DFT results

Crystal; Space group; Method; Remark; Highest optical phonon frequency at Γ [1/cm]
C8H6F3NO; P-1, #2; rVV10; without LO-TO splitting; 3338